First-principles data

At the r2SCAN-D4//ωB97X-D3(BJ) level, the reaction CoF(CO)(g) + e⁻ → Co(CO)⁺(g) + F(g) + 2e⁻ (remark: not checked against measurements) shows a thermochemical threshold Eth(0 K) of 12.85 eV.
According to ωB97M-V//ωB97X-D3(BJ), the gas-phase ion-pair formation e⁻ + S(OH)(OiPr) → S(OiPr)⁺ + OH⁻ + e⁻ (remark: not checked against measurements) has a thermochemical threshold Eth(0 K) of 9.85 eV.
According to ωB97M-V//ωB97X-D3(BJ), the gas-phase dissociative electron attachment e⁻ + SiCl2(OiPr) → SiCl2 + OiPr⁻ (remark: not checked against measurements) has a thermochemical threshold Eth(0 K) of 1.22 eV.
According to PBE0-D3(BJ)//ωB97X-D3(BJ), dissociative electron attachment to gas-phase Zr(NH₂)₂ producing Zr(NH₂)⁻ and NH₂ (remark: not checked against measurements; a ground state's spin is unsure) has a thermochemical threshold Eth(0 K) of 3.75 eV.
At the CCSD(T)//ωB97X-D3(BJ) level, the gas-phase ion-pair formation e⁻ + Mo(O)Et → MoEt⁺ (rearranged) + O⁻ + e⁻ (remark: not checked against measurements; some of this molecule's thresholds have a large triples correction) shows a thermochemical threshold Eth(0 K) of 11.47 eV.
At the ωB97M-V//ωB97X-D3(BJ) level, the gas-phase dissociative electron attachment e⁻ + Ta(NtBu)F → TaF⁻ + NtBu (remark: not checked against measurements; spin-contaminated) shows a thermochemical threshold Eth(0 K) of 5.20 eV.
According to r2SCAN-D4//ωB97X-D3(BJ), the gas-phase dissociative electron attachment e⁻ + MoCl3(NH2) → MoCl2(NH2) + Cl⁻ (remark: not checked against measurements) has a thermochemical threshold Eth(0 K) of 0.01 eV.
According to PBE0-D3(BJ)//ωB97X-D3(BJ), the reaction TaCl₃Br₂(g) + e⁻ → TaCl₂Br₂⁺(g) + Cl(g) + 2e⁻ (remark: not checked against measurements) has a thermochemical threshold Eth(0 K) of 10.59 eV.
According to r2SCAN-D4//ωB97X-D3(BJ), the gas-phase dissociative ionization e⁻ + TeH(vinyl) → TeH⁺ + C2H3 + 2 e⁻ (remark: not checked against measurements) has a thermochemical threshold Eth(0 K) of 11.47 eV.
At the B2GP-PLYP-D3(BJ)//ωB97X-D3(BJ) level, the gas-phase ion-pair formation e⁻ + PbOF → PbF⁺ + O⁻ + e⁻ (remark: not checked against measurements) shows a thermochemical threshold Eth(0 K) of 8.76 eV.
At the CCSD(T)//ωB97X-D3(BJ) level, the gas-phase dissociative ionization e⁻ + GeH2(SMe2) → GeH(SMe2) + H⁺ + 2 e⁻ (remark: not checked against measurements) shows a thermochemical threshold Eth(0 K) of 16.59 eV.
At the PBE0-D3(BJ)//ωB97X-D3(BJ) level, the gas-phase ion-pair formation e⁻ + PbI3 → PbI2⁺ (rearranged) + I⁻ + e⁻ (remark: not checked against measurements) shows a thermochemical threshold Eth(0 K) of 6.27 eV.
At the B2GP-PLYP-D3(BJ)//ωB97X-D3(BJ) level, electron-impact dissociative attachment of WF₅(NCO) gas forming WF₄(NCO) and F⁻ (remark: not checked against measurements) shows a thermochemical threshold Eth(0 K) of 1.52 eV.
According to PBE0-D3(BJ)//ωB97X-D3(BJ), the gas-phase dissociative ionization e⁻ + TiMeF3 → TiF3⁺ + CH3 + 2 e⁻ (remark: not checked against measurements) has a thermochemical threshold Eth(0 K) of 11.77 eV.
According to ωB97M-V//ωB97X-D3(BJ), the gas-phase dissociative electron attachment e⁻ + 1,3-C4H6 → C2H3⁻ + C2H3 (parent molecule: 1,3-butadiene) (remark: not checked against measurements) has a thermochemical threshold Eth(0 K) of 4.23 eV.
At the B2GP-PLYP-D3(BJ)//ωB97X-D3(BJ) level, the gas-phase dissociative ionization e⁻ + MoO2(Me-amd) → MoO2⁺ + Me-amd + 2 e⁻ (Me-amd: N,N'-dimethylacetamidinato) (remark: not checked against measurements; spin-contaminated) shows a thermochemical threshold Eth(0 K) of 13.89 eV.
According to B2GP-PLYP-D3(BJ)//ωB97X-D3(BJ), gas-phase negative ion formation via e⁻ + SnHI → SnI⁻ + H (remark: not checked against measurements) has a thermochemical threshold Eth(0 K) of 0.94 eV.
According to r2SCAN-D4//ωB97X-D3(BJ), dissociative electron attachment to gas-phase SeO(OH) producing SeO⁻ and OH (remark: not checked against measurements) has a thermochemical threshold Eth(0 K) of 1.20 eV.
According to r2SCAN-D4//ωB97X-D3(BJ), the gas-phase ion-pair formation e⁻ + SeH(OMe) → SeH⁻ + OCH3⁺ (rearranged) + e⁻ (remark: not checked against measurements) has a thermochemical threshold Eth(0 K) of 7.28 eV.
According to PBE0-D3(BJ)//ωB97X-D3(BJ), electron-impact dissociative attachment of VOCl₂ gas forming VOCl and Cl⁻ (remark: not checked against measurements) has a thermochemical threshold Eth(0 K) of 0.49 eV.
According to CCSD(T)//ωB97X-D3(BJ), the reaction BHFCl(g) + e⁻ → BHF⁺(g) + Cl(g) + 2e⁻ (remark: not checked against measurements) has a thermochemical threshold Eth(0 K) of 13.19 eV.
According to ωB97M-V//ωB97X-D3(BJ), the gas-phase ion-pair formation e⁻ + ZnCl2(py) → ZnCl(py)⁺ + Cl⁻ + e⁻ (py: pyridine) (remark: not checked against measurements) has a thermochemical threshold Eth(0 K) of 6.76 eV.
At the r2SCAN-D4//ωB97X-D3(BJ) level, the gas-phase ion-pair formation e⁻ + WCl5(NCO) → WCl5⁺ + NCO⁻ + e⁻ (remark: not checked against measurements) shows a thermochemical threshold Eth(0 K) of 7.88 eV.
At the B2GP-PLYP-D3(BJ)//ωB97X-D3(BJ) level, the gas-phase dissociative ionization e⁻ + BMe2(OH) → BMe(OH)⁺ + CH3 + 2 e⁻ (remark: not checked against measurements) shows a thermochemical threshold Eth(0 K) of 10.46 eV.